Na2TaNbO6 (R3) by DFT-PBEsol => volume 11.9 Å^3/atom
ZrTi3Si8 (Amm2), neutral Ti vacancy (site 2 of 2), 36-atom cell by MS2 => average DOS within approximately ±0.4 eV of the Fermi level 0.263 states/eV per atom
NbAs2 (1 0 0) surface (C2/m), thickness t = 16.4 Å by PET-MAD-S 1.6 (machine-learned potential) => surface formation energy 1.49 J/m^2
PbCdTe2 (R3m), 2D form, 1L nanosheet by HSE06@PBE => IP 5.96 eV